gamma-GaSe in R3m, +2% uniaxial strain along [1-100]
functional: rVV10
remark: without LO-TO splitting
highest phonon wavenumber at q = 0 (without LO–TO splitting): 284 cm⁻¹
expt.: unstrained GaSe (γ, R3m): highest zone-centre phonon = 307.4 cm⁻¹ (single crystal, 298 K, A1 mode, Raman scattering)

orthorhombic MoC in No. 63
functional: HISS
remark: without LO-TO splitting
highest phonon wavenumber at q = 0 (without LO–TO splitting): 574 cm⁻¹

monoclinic In2Al2N3Sb in No. 6, +1.5% biaxial strain in the (100) plane
functional: DFT-PBEsol
remark: without LO-TO splitting
highest phonon wavenumber at q = 0 (without LO–TO splitting): 691 cm⁻¹

tetragonal Ti2ZrAl5 in No. 139
functional: DFT-r2SCAN
remark: without LO-TO splitting
highest phonon wavenumber at q = 0 (without LO–TO splitting): 339 cm⁻¹

tetragonal ordered Mg0.25Cd0.25Zn0.5Te in No. 115
functional: PET-OMat-S (machine-learned potential)
remark: without LO-TO splitting
highest phonon wavenumber at q = 0 (without LO–TO splitting): 273 cm⁻¹

Si4GeSn3 in Pmm2, +1.6% biaxial strain in the (010) plane
functional: DFT-r2SCAN
remark: without LO-TO splitting
highest phonon wavenumber at q = 0 (without LO–TO splitting): 423 cm⁻¹

rhombohedral Mg2NiAg3 in No. 166
functional: DFT-r2SCAN
remark: without LO-TO splitting
highest phonon wavenumber at q = 0 (without LO–TO splitting): 278 cm⁻¹

hexagonal RbAuS in No. 187
functional: DFT-PBEsol
remark: without LO-TO splitting
highest phonon wavenumber at q = 0 (without LO–TO splitting): 134 cm⁻¹

La2NiP2 in I4/mmm, +3% biaxial strain in the (100) plane, other dimensions held
functional: DFT-PBEsol
remark: without LO-TO splitting
highest phonon wavenumber at q = 0 (without LO–TO splitting): 394 cm⁻¹

tetragonal Ba2TaO4 in No. 139, at 4 GPa
functional: DFT-r2SCAN
remark: without LO-TO splitting
highest phonon wavenumber at q = 0 (without LO–TO splitting): 578 cm⁻¹

D019 MoCo3 in No. 194
functional: DFT-PBEsol
remark: without LO-TO splitting
highest phonon wavenumber at q = 0 (without LO–TO splitting): 303 cm⁻¹

PbCdSn2Sb4 in I-4, +1.6% biaxial strain in the (001) plane
functional: DFT (LDA)
remark: without LO-TO splitting
highest phonon wavenumber at q = 0 (without LO–TO splitting): 172 cm⁻¹

LiZn2AlO4 in I-42m
functional: DFT-PBEsol
remark: without LO-TO splitting
highest phonon wavenumber at q = 0 (without LO–TO splitting): 699 cm⁻¹

cubic ordered KTa0.75Nb0.25O3 in No. 229
functional: SevenNet-0 (machine-learned potential)
remark: without LO-TO splitting
highest phonon wavenumber at q = 0 (without LO–TO splitting): 847 cm⁻¹

alpha-O, at 4.5 GPa
functional: rVV10
remark: without LO-TO splitting
highest phonon wavenumber at q = 0 (without LO–TO splitting): 1509 cm⁻¹

rhombohedral CsLi2AsBr6 in No. 148
functional: DFT-PBEsol
remark: without LO-TO splitting
highest phonon wavenumber at q = 0 (without LO–TO splitting): 292 cm⁻¹